Calculated properties

We ran HSE06 on r2SCAN+rVV10 geometries on wurtzite Al0.75Sc0.25N with Ga on 8.33% of the cation sites ((0001) film at -1% biaxial strain, one quasi-random Al32Sc12Ga4N48 cell) (remark: this method missed its lab check) and found that its calculated band-gap energy (counting any defect levels) is 4.97 eV.

When monoclinic P21/c Hf0.5Zr0.5O2 with 3.12% cation-site Ca doping and 1.56% of O sites vacant for charge compensation (in-plane cell vectors of the polar phase's (001) plane scaled by +2% biaxial strain, own orientation of lowest energy, one special quasi-random Zr16Hf15CaO63 cell) is calculated with HSE06 on r2SCAN+rVV10 geometries (remark: not checked against measurements), the calculated band-gap energy (counting any defect levels) is 5.32 eV.

When wurtzite AlN with Sc on 12.5% of the cation sites (stress-free, one quasi-random Al42Sc6N48 cell) is calculated with HSE06 hybrid DFT (remark: this method missed its lab check), the calculated band-gap energy (counting any defect levels) is 5.41 eV.

We ran DFT-LDA on a superlattice of alternating (001) layers of perovskite SrTiO3 and LaAlO3 ((m, n) = (1, 1) cation layers, stress σ = 0, space group P4bm) (remark: not checked against measurements) and found that its calculated band-gap energy is 1.97 eV.

We ran HSE06 hybrid DFT on P42/nmc-phase ZrO2 whose cation sites are 6.25% Dy and whose O sites are 1.56% vacant, the vacancies compensating the dopant (fully relaxed, single Zr30Dy2O63 SQS) (remark: not checked against measurements; 4f levels left out) and found that its calculated band-gap energy (counting any defect levels) is 5.68 eV.

We ran HSE06 on r2SCAN+rVV10 geometries on P21/c ZrO2 with 12.5% of the cations replaced by Gd and 12.5% by Nb (fully relaxed, single Zr24Gd4Nb4O64 SQS) (remark: not checked against measurements; 4f levels left out) and found that its calculated band-gap energy (counting any defect levels) is 4.41 eV.

When Be-doped rutile TiO2 (1 Be on Ti sites and 1 on interstitial sites per 16 f.u.) (most stable ordering identified (C2/m), optimized at zero stress) is calculated with HSE06 on r2SCAN+rVV10 geometries (remark: not checked against measurements; the rutile cell is partly reconstructed; the rutile cell can't hold a distortion that may lower it), the calculated band-gap energy is 3.49 eV.

We ran DD-PBE0 on r2SCAN+rVV10 geometries on the anatase polymorph of TiO2 doped substitutionally with 1 Y (for Ti) and interstitially with 1 Li per 8 formula units (lowest-energy configuration found, zero stress, space group P1) (remark: not checked against measurements; functionals give different space groups) and found that its calculated band-gap energy is 3.32 eV.

When a rock-salt MgO supercell with 2 of its 16 Mg atoms replaced by Be (one quasi-random cell, (111) film at 0% biaxial strain, space group Cm) is calculated with r2SCAN+rVV10 (remark: not checked against measurements), the calculated band-gap energy is 5.50 eV.

We ran DFT (PBEsol) on monoclinic P21/c Hf0.5Zr0.5O2 with 18.8% cation-site Fe doping and 4.69% of O sites vacant for charge compensation (fully relaxed, single Hf13Zr13Fe6O61 SQS) (remark: not checked against measurements; an electronic state is unsure) and found that its calculated band-gap energy (counting any defect levels) is 0.42 eV.

When monoclinic (P21/c) ZrO2 with Al on 12.5% of the cation sites, Si on 6.25% of the cation sites and compensating vacancies on 3.12% of the O sites (stress-free, one quasi-random Zr26Al4Si2O62 cell) is calculated with HSE06 on r2SCAN+rVV10 geometries (remark: not checked against measurements), the calculated band-gap energy (counting any defect levels) is 5.21 eV.

When polar orthorhombic (Pca21) HfO2 with Al on 6.25% of the cation sites and Nb on 6.25% of the cation sites ((001) thin film under -2% biaxial strain, one quasirandom Hf28Al2Nb2O64 supercell) is calculated with HSE06 on r2SCAN+rVV10 geometries (remark: not checked against measurements), the calculated band-gap energy (counting any defect levels) is 4.71 eV.

When lanthanum-doped wurtzite Al0.75Sc0.25N (16.7% of cation sites) ((0001) film, +1% biaxial strain, Al28Sc12La8N48 SQS cell, homogeneous polarization switching via the h-BN-like structure) is calculated with HSE06 on r2SCAN+rVV10 geometries, the calculated band-gap energy (at the transition state) is 2.35 eV.

We ran r2SCAN meta-GGA on non-polar orthorhombic (Pbcn) HfO2 with Sn on 3.12% of the cation sites and uncompensated vacancies on 1.56% of the O sites (stress-free, one quasi-random Hf31SnO63 cell) (remark: not checked against measurements) and found that its calculated band-gap energy (counting any defect levels) is 3.58 eV.

We ran HSE06 hybrid DFT on Ca and Si co-doped wurtzite AlN (4.17% and 4.17% of cation sites, respectively) (fully relaxed, single Al44Ca2Si2N48 SQS) (remark: this method missed its lab check) and found that its calculated band-gap energy (counting any defect levels) is 4.98 eV.

When monoclinic Hf0.5Zr0.5O2 of space group P21/c doped with Gd (12.5% of cation sites) and Ge (6.25% of cation sites), compensated by vacancies on 3.12% of O sites (fully relaxed, single Hf13Zr13Gd4Ge2O62 SQS) is calculated with HSE06 on r2SCAN+rVV10 geometries (remark: not checked against measurements; 4f levels left out), the calculated band-gap energy (counting any defect levels) is 5.18 eV.